Formula & Case & Theory & Quadrupole coupling eQVzz/h of ⁶⁹Ga [MHz] & Net spin on the atom (in its Voronoi cell) [electrons] \\
\hline
GaN & Al-vacancy pair (Al$_\text{Ga}$–V$_\text{Ga}$), charge 0, spin 3/2, about Cs symmetry, nucleus: Ga with 4 N at 1.92 to 1.96 Å, 1.92 Å from the atom with the most spin, mean of 2 alike, the lower in isotropic coupling's size of 2 such & r2SCAN on HSE06 geometries & 8.37 & -0.005 \\